Simulation summary

PSeY2 (space group Cmcm) by r2SCAN meta-GGA → D(E) averaged from about 0.4 eV below to about 0.4 eV above E_F 0.363 states/eV per atom
Ni3Zn2Zr (10-10) surface (space group P-3m1), 3.6 Å film by HSE06 hybrid DFT → D(E) averaged from about 0.2 eV below to about 0.2 eV above E_F 0.254 states/eV per atom